Computed values

rev-vdW-DF2 run on (101)-oriented alpha-cristobalite SiO2 with 4.9 Q3 Si-OH surface sites per nm², band of the O-H stretch of hydrogen-bonded OH bonded to Si (one mode per cell) at the reacting site before the step Zn-O-H* + HfCl4 → Zn-O-HfCl3* + HCl (earlier: ZnMe2 binds at O-H and loses Me as CH4, then H2O replaces the grafted group's Me with OH, releasing CH4), simulation cell of 1.6 nm² (remark: not checked against measurements) finished: out-of-plane IR intensity per cell = 300 km/mol
rev-vdW-DF2 run on clean β-Si3N4(0001) surface, band of the rock of CH3 bonded to C (mixed with the rock of CH3 bonded to N; rock of CH2 bonded to C and N; the 2nd highest in wavenumber of 3 such; 3 modes per cell) at the reacting site after the step Hf(NEtMe)4 → Hf(NEtMe)3* + NEtMe*, simulation cell of 1.5 nm² (remark: not checked against measurements; the product may have lower forms) finished: out-of-plane IR intensity per cell = 1.8 km/mol
rev-vdW-DF2 run on aminated monoclinic HfO2(001), with 3.8 bridging NH2 and 3.8 bridging OH per nm², band of the bend of OH bonded to two Hf (the 2nd highest in wavenumber of 3 such; one mode per cell) at the reacting site after the step N-H* + HfCl4 → N-HfCl3* + HCl, 1.1 nm² cell (remark: not checked against measurements; the product may have lower forms) finished: out-of-plane IR intensity per cell = 0.3 km/mol
r2SCAN+rVV10 run on (2×1) reconstruction of clean Si(001), band of the wag of BH2 bonded to Si (one mode per cell) at the reacting site after the step BH3(g) → BH2* + H* (at the two atoms of one dimer (bare Si and bare Si)), simulation cell of 2.4 nm² (remark: not checked against measurements; the product may have lower forms) finished: out-of-plane IR intensity per cell = 4.2 km/mol